First-principles data

compound & space group & case & method & remark & result \\
\hline
wurtzite aluminum nitride & - & nitrogen on the aluminum site (NAl), total magnetic moment 2 μB for q = -2 and 1 μB for q = -3, metastable configuration at q = -3 & HISS & - & mass-weighted displacement ΔQ between the charge states (-2/-3) 2.68 amu^½ Å; largest displacement of an atom between the charge states (-2/-3) 0.54 Å \\
alpha-quartz silica & P3_221, trigonal & osmium replacing silicon (OsSi), total magnetic moment 0 μB for q = 0 and 1 μB for q = -1, metastable configuration at q = -1 & r²SCAN & the spin is unsure; a lower electronic state was found & mass-weighted displacement ΔQ between the charge states (0/-1) 5.49 amu^½ Å; largest displacement of an atom between the charge states (0/-1) 0.50 Å \\
monoclinic hafnium oxide & P2_1/c, monoclinic & defect pair of the nitrogen interstitial and the hydrogen interstitial (N(i)–H(i)), total magnetic moment 1 μB for q = -1 and 0 μB for q = -2, metastable configuration at q = -2 & HISS & one charge is never the lowest (negative U); the same atoms are lower as another defect & mass-weighted displacement ΔQ between the charge states (-1/-2) 3.88 amu^½ Å; largest displacement of an atom between the charge states (-1/-2) 0.30 Å \\
sapphire (alumina) & - & cobalt interstitial (Co(i)), total magnetic moment 0 μB for q = +3 and 1 μB for q = +2, metastable configuration at q = +2 & r²SCAN & - & mass-weighted displacement ΔQ between the charge states (+3/+2) 1.34 amu^½ Å; largest displacement of an atom between the charge states (+3/+2) 0.16 Å \\
wurtzite gallium nitride & - & calcium replacing gallium (CaGa), total magnetization (μB): 1 for q = 0, 0 for q = -1 & HISS & - & mass-weighted displacement ΔQ between the charge states (0/-1) 2.01 amu^½ Å; largest displacement of an atom between the charge states (0/-1) 0.13 Å \\
diamond cubic Si & Fd-3m & Sn on Si's site next to a vacancy of Si, net spin 1 μB at charge +1 and 2 μB at charge 0 & DD-r2SCAN & it has rearranged away from the named sites; the spin is unsure & mass-weighted displacement ΔQ between the charge states (+1/0) 0.60 amu^½ Å; largest displacement of an atom between the charge states (+1/0) 0.03 Å \\
diamond-cubic Ge & Fd-3m & Au on Ge's site, net spin 1 μB at charge 0 and 0 μB at charge -1 & DD-r2SCAN & the spin is unsure & mass-weighted displacement ΔQ between the charge states (0/-1) 1.86 amu^½ Å; largest displacement of an atom between the charge states (0/-1) 0.07 Å \\
IGZO (InGaZnO4) & P2/m, monoclinic & vanadium replacing gallium, ordered-cation model, N↑ − N↓ equivalent to 1 μB at q = +1 and 2 μB at q = 0 & DD-r2SCAN & - & mass-weighted displacement ΔQ between the charge states (+1/0) 3.08 amu^½ Å; largest displacement of an atom between the charge states (+1/0) 0.30 Å \\
4H-silicon carbide & P6_3mc, hexagonal & sulfur replacing silicon (SSi), k configuration on the Si sublattice, M(q = -1) = 1 μ_B, M(q = -2) = 0 μ_B & DD-r2SCAN & - & mass-weighted displacement ΔQ between the charge states (-1/-2) 1.02 amu^½ Å; largest displacement of an atom between the charge states (-1/-2) 0.21 Å \\
O vacancy near the interface of SiO2 on polar GaN surfaces & - & 0.7 Å deep in a-SiO2 on Ga-face GaN (0001), interface 1, 2 Ga + 1 Si neighbours & HSE & one site in one model; this method missed its lab check; includes rebonding & mass-weighted displacement ΔQ between the charge states (+2/0) 10.4 amu^½ Å \\
rutile (titanium dioxide) & - & silver replacing titanium (AgTi), total magnetic moment 0 μB for q = -1 and 1 μB for q = -2, metastable configuration at q = -2 & HISS & the spin is unsure; depends on the cell's size & mass-weighted displacement ΔQ between the charge states (-1/-2) 2.95 amu^½ Å; largest displacement of an atom between the charge states (-1/-2) 0.29 Å \\
beta-Si3N4 & P63/m & Nb on Si's site, net spin 0 μB at charge -3 and 1 μB at charge -4, in a metastable form at charge -3 & r²SCAN & one charge is never the lowest (negative U); an unsure charge correction & mass-weighted displacement ΔQ between the charge states (-3/-4) 1.60 amu^½ Å; largest displacement of an atom between the charge states (-3/-4) 0.14 Å \\